DFT results

* Eu2AgGa7 in P-4m2: DFT (r2SCAN) mean Bader charge (Eu) 1.32 e, mean Bader charge (Ag) -0.53 e, mean Bader charge (Ga) -0.30 e
* Y4RhAl in F-43m: DFT (r2SCAN) mean Bader charge (Y) 1.14 e, mean Bader charge (Rh) -2.72 e, mean Bader charge (Al) -1.64 e
* Ca2Ag3Au4 in Fmmm: DFT (r2SCAN) mean Bader charge (Ca) 1.45 e, mean Bader charge (Ag) -0.15 e, mean Bader charge (Au) -0.61 e
* Ca9Ge3N2 in P-3m1: DFT (r2SCAN) mean Bader charge (Ca) 1.30 e, mean Bader charge (Ge) -2.40 e, mean Bader charge (N) -2.02 e
* HfPdAs in P-62m: DFT (r2SCAN) mean Bader charge (Hf) 1.62 e, mean Bader charge (Pd) -0.62 e, mean Bader charge (As) -1.00 e
* CsInNpCl6 in P312: r²SCAN+U mean Bader charge (Cs) 0.91 e, mean Bader charge (In) 0.84 e, mean Bader charge (Np) 2.36 e, mean Bader charge (Cl) -0.68 e
* CsRbNaI3 in P21/m: r²SCAN+rVV10 mean Bader charge (Cs) 0.82 e, mean Bader charge (Rb) 0.82 e, mean Bader charge (Na) 0.86 e, mean Bader charge (I) -0.84 e
* Rh3Sb in Pm-3m: DFT (r2SCAN) mean Bader charge (Rh) -0.25 e, mean Bader charge (Sb) 0.74 e